Simulation summary

Crystal  Space group  Theory  Average Hf-site bond length (4 nearest neighbors) [Å]
monoclinic Sn₂HfSiO₈  C2  PBE  1.946